DFT results

Formula & Theory & Remark & Result & observed \\
\hline
Al$_{0.8125}$Ga$_{0.1875}$N/In$_{0.125}$Al$_{0.75}$Ga$_{0.125}$N, (0001) orientation, at the in-plane lattice constant of Al$_{0.5625}$Ga$_{0.4375}$N & HSE06 + SOC & this method failed a lab check: barrier for holes & VBM of Al$_{0.8125}$Ga$_{0.1875}$N relative to In$_{0.125}$Al$_{0.75}$Ga$_{0.125}$N -0.224 eV & - \\
BiGa$_{0.75}$Sc$_{0.25}$O$_3$/La$_{0.5}$Y$_{0.5}$ScO$_3$, (001) orientation, at the in-plane lattice constant of KNbO$_3$ & a dielectric-dependent hybrid + SOC & - & VBM of BiGa$_{0.75}$Sc$_{0.25}$O$_3$ relative to La$_{0.5}$Y$_{0.5}$ScO$_3$ 1.07 eV; calculated band gap E$_g$ of BiGa$_{0.75}$Sc$_{0.25}$O$_3$ 3.12 eV; calculated band gap E$_g$ of La$_{0.5}$Y$_{0.5}$ScO$_3$ 6.31 eV & - \\
PbZrO3/SrSnO3 on PbSn0.75Ti0.25O3(001) & a dielectric-dependent hybrid + SOC & - & VBM of PbZrO$_3$ relative to SrSnO$_3$ 1.45 eV; calculated band gap E$_g$ of PbZrO$_3$ 3.37 eV; calculated band gap E$_g$ of SrSnO$_3$ 4.33 eV & - \\
Al$_{0.1875}$Ga$_{0.8125}$N/AlN, (0001) orientation, at the in-plane lattice constant of Al$_{0.1875}$Ga$_{0.8125}$N & HSE06 + SOC & this method failed a lab check: barrier for holes & VBM of Al$_{0.1875}$Ga$_{0.8125}$N relative to AlN 0.435 eV & - \\
CdTe/InSb, (110) orientation, at the in-plane lattice constant of In$_{0.75}$Al$_{0.25}$Sb & HSE06 + SOC & - & VBM of CdTe relative to InSb -0.743 eV; calculated band gap E$_g$ of CdTe 1.26 eV & the interface of InSb with CdTe: valence band offset 0.87 eV (in size, (100) face, room temperature deposit, not ordered, abrupt interface, soft X-ray photoemission) \\
Al0.8125Ga0.1875N/Al0.5Ga0.5N on AlN(0001) & HSE06 + SOC & this method failed a lab check: barrier for holes & VBM of Al$_{0.8125}$Ga$_{0.1875}$N relative to Al$_{0.5}$Ga$_{0.5}$N -0.363 eV & - \\
YLuO$_3$/Ba$_{0.5}$Sr$_{0.5}$Hf$_{0.25}$Ti$_{0.75}$O$_3$, (001) orientation, at the in-plane lattice constant of YLuO$_3$ & a dielectric-dependent hybrid + SOC & - & VBM of YLuO$_3$ relative to Ba$_{0.5}$Sr$_{0.5}$Hf$_{0.25}$Ti$_{0.75}$O$_3$ 0.221 eV; calculated band gap E$_g$ of YLuO$_3$ 6.36 eV; calculated band gap E$_g$ of Ba$_{0.5}$Sr$_{0.5}$Hf$_{0.25}$Ti$_{0.75}$O$_3$ 3.41 eV & - \\
KNbO$_3$/LaGa$_{0.25}$Sc$_{0.75}$O$_3$, (001) orientation, at the in-plane lattice constant of LaScO$_3$ & a dielectric-dependent hybrid + SOC & - & VBM of KNbO$_3$ relative to LaGa$_{0.25}$Sc$_{0.75}$O$_3$ 0.268 eV; calculated band gap E$_g$ of KNbO$_3$ 2.79 eV; calculated band gap E$_g$ of LaGa$_{0.25}$Sc$_{0.75}$O$_3$ 6.35 eV & - \\
InAs$_{0.375}$P$_{0.625}$/Zn$_{0.3125}$Mg$_{0.6875}$S$_{0.25}$Se$_{0.75}$, (110) orientation, at the in-plane lattice constant of InP & HSE06 + SOC & - & VBM of InAs$_{0.375}$P$_{0.625}$ relative to Zn$_{0.3125}$Mg$_{0.6875}$S$_{0.25}$Se$_{0.75}$ 1.39 eV; calculated band gap E$_g$ of InAs$_{0.375}$P$_{0.625}$ 0.977 eV; calculated band gap E$_g$ of Zn$_{0.3125}$Mg$_{0.6875}$S$_{0.25}$Se$_{0.75}$ 2.98 eV & - \\
Zn0.0625Cd0.9375S/In0.9375Ga0.0625P on InP(110) & HSE06 + SOC & - & VBM of Zn$_{0.0625}$Cd$_{0.9375}$S relative to In$_{0.9375}$Ga$_{0.0625}$P -0.910 eV; calculated band gap E$_g$ of Zn$_{0.0625}$Cd$_{0.9375}$S 2.08 eV; calculated band gap E$_g$ of In$_{0.9375}$Ga$_{0.0625}$P 1.35 eV & - \\
AgNbO3/SrSnO3 on AgNbO3(001) & a dielectric-dependent hybrid + SOC & - & VBM of AgNbO$_3$ relative to SrSnO$_3$ 1.47 eV; calculated band gap E$_g$ of AgNbO$_3$ 2.26 eV; calculated band gap E$_g$ of SrSnO$_3$ 4.66 eV & - \\
K$_{0.5}$Ag$_{0.5}$TaO$_3$/KTaO$_3$, (001) orientation, at the in-plane lattice constant of K$_{0.5}$Ag$_{0.5}$TaO$_3$ & a dielectric-dependent hybrid + SOC & - & VBM of K$_{0.5}$Ag$_{0.5}$TaO$_3$ relative to KTaO$_3$ 0.307 eV; calculated band gap E$_g$ of K$_{0.5}$Ag$_{0.5}$TaO$_3$ 3.58 eV; calculated band gap E$_g$ of KTaO$_3$ 3.81 eV & - \\